Within rev-vdW-DF2, an ordered monolayer of the alkyne C20H38 (R-C≡CH → RCC* + ½ H2, R = octadecyl) on clean Ir(111) single-crystal surface (packing density 5.24 molecules/nm², 1 per supercell) is found to have a number of gauche dihedrals in the tail chains of 0 per cell, an avg. no. of bonds to substrate of 4 per molecule and an average C(molecule)–Ir(surface) bond distance of 2.08 angstrom.
An ordered monolayer of the phosphonic acid C11H25O3P (R-PO(OH)2 → RPO3H* + ½ H2, R = undecyl) on clean Ta(110) single-crystal surface (packing density 4.35 molecules/nm², 1 per supercell) was studied in rev-vdW-DF2, where its number of gauche dihedrals in the tail chains equals 0 per cell, its avg. no. of bonds to substrate equals 2 per molecule and its average O(molecule)–Ta(surface) bond distance equals 2.13 angstrom.